Computed values

Calculations on CaCo2O5Sr (space group P1) with r2SCAN+U yield a formation energy of -2.11 eV atom⁻¹.
With PBE, we obtain for IrLa2Si2 (space group Cc) a formation energy of -0.81 eV atom⁻¹.